First-principles data

VNi3Te4 in P-43m, #215 by r2SCAN → theoretical energy band gap 0.0 eV
Bi2BaS4 in P-6, #174 by r²SCAN+rVV10 → in-plane (ab) electron effective mass 8.4 m_0, effective electron mass in the c direction 0.18 m_0
PuMn2RbBr8 in P-3, #147 by r²SCAN+U → net magnetization 1.2 μ_B/atom
ZnBaOTe in P3m1, #156 by r²SCAN+rVV10 → ΔEf -1.8 eV per atom
Ga2AuSr2 in C2/m, #12 by r2SCAN → B0 39 GPa
Ru2Ac3O10 in C2/m, #12 by r2SCAN → O 2p orbital occupancy per atom 4.7, barycentre of the filled part of the O 2p band referenced to the Fermi energy -2.72 eV
Ti2NiRh2 in Cmc21 by r2SCAN → Im ε_inter at ħω = 0.5 eV 65, Im ε_inter at ħω = 0.75 eV 61, Im ε_inter at ħω = 1 eV 45, Im ε_inter at ħω = 1.25 eV 44, Im ε_inter at ħω = 1.5 eV 39, Im ε_inter at ħω = 2 eV 29
Sn2Li3Cl7 in Cmc21, #36 by r2SCAN → Sn 5s orbital occupancy per atom 1.9, Sn 5s-band center vs. VBM (occupied states) -4.40 eV, Sn 5p orbital occupancy per atom 1.3, Cl 3p orbital occupancy per atom 5.6, Cl 3p-band center vs. VBM (occupied states) -2.44 eV